## short-circuited Rh(001)/KNbO$_{3}$(001)/Rh(001) capacitor with a tetragonal P4mm film, 16 cation planes thick, ending in NbO2 below and KO above, fcc Rh strained to fit the film, abrupt single-domain model, polarized toward the top interface, planes counted from the interface that the polarization points away from
r²SCAN+rVV10 results
remark: not checked against measurements
avg. cation Bader charge, cation plane no. 13: 2.85 e
avg. cation Bader charge, cation plane no. 14: 0.83 e
avg. cation Bader charge, cation plane no. 15: 2.80 e
avg. cation Bader charge, cation plane no. 16: 0.78 e

## a shorted capacitor of tetragonal (P4mm) PbZr0.5Ti0.5O3 (001) between LaO-ended LaNiO3(001) electrodes, 17 cation planes thick, ending in (Zr,Ti)O2, ordered alloy, cubic perovskite LaNiO3 strained to fit the film, abrupt single-domain model, planes counted from the interface that the polarization points away from
r²SCAN+rVV10 results
remark: not checked against measurements; the electrode is strained by up to 5.1%
avg. cation Bader charge, cation plane no. 13: 2.47 e
avg. cation Bader charge, cation plane no. 14: 1.41 e
avg. cation Bader charge, cation plane no. 15: 2.47 e
avg. cation Bader charge, cation plane no. 16: 1.40 e
avg. cation Bader charge, cation plane no. 17: 2.44 e

## CoAl(001)/KNbO$_{3}$(001)/CoAl(001) capacitor (P4mm film, Co-terminated electrodes) under short-circuit boundary conditions, 16 cation planes thick, ending in NbO2 below and KO above, CsCl-type CoAl strained to fit the film, abrupt single-domain model, polarized toward the top interface, planes counted from the interface that the polarization points away from
r²SCAN+rVV10 results
remark: not checked against measurements
avg. cation Bader charge, cation plane no. 13: 2.86 e
avg. cation Bader charge, cation plane no. 14: 0.83 e
avg. cation Bader charge, cation plane no. 15: 2.80 e
avg. cation Bader charge, cation plane no. 16: 0.77 e